Simulation summary

Formula  Space group  System  Method  Remark  Result
MgHgS2  P-4m2  -  DFT-PBEsol  -  m_h* (harmonic average over directions) 0.342 m_e
Pt1 S2 Se2 Sn1  P2/m  -  PBE+D3(BJ)  doubtful: the gap is so narrow that the bands may be inverted  m_h* (harmonic average over directions) 0.275 m_e
Cd1 Mg2 S3 Se3 Zn3  P31m  -  DFT-PBE  -  m_h* (harmonic average over directions) 0.459 m_e; VRH shear modulus G 21.23 GPa; E_Hill 56.24 GPa; maximum zone-centre phonon frequency ω_max of the modelled cell 332.8 1/cm; energy of mixing ΔE_mix (reference states: MgZnSSe and CdZnSSe, both in space group P3m1) -1.041 meV atom⁻¹
Cd1 Hg1 Te3 Zn1  Imm2  -  DFT-PBE  -  m_h* (harmonic average over directions) 0.079 m_e
Br1 I1 S2 Sb2  Pmn2₁  -  PBE+D3(BJ)  doubtful  m_h* (harmonic average over directions) 1.665 m_e
Cd1 Mg9 O12 Zn2  C2/m  -  DFT-PBE  -  m_h* (harmonic average over directions) 1.076 m_e; energy of mixing ΔE_mix (reference states: Mg₃ZnO₄ and Mg₃CdO₄, both in space group R3̄m) 10.82 meV atom⁻¹
C2 Si1 Ti1  P3m1  -  revPBE  -  m_h* (harmonic average over directions) 1.728 m_e
O8 Sc1 Ta2 Y1  P2  -  DFT-PBE  doubtful  m_h* (harmonic average over directions) 2.649 m_e
C1 O4 Si1  C222₁  -  DFT-PBE  -  m_h* (harmonic average over directions) 2.001 m_e
2H-WSSe  -  isolated sheet, 1 layer thick  LDA (VWN)  -  m_h* (harmonic average over directions) 0.472 m_e
InAlP2  P3m1  -  TPSS  -  m_h* (harmonic average over directions) 0.318 m_e
In2ClBr  Amm2  sheet, 2 layers  GLLB-SC  -  m_h* (harmonic average over directions) 0.271 m_e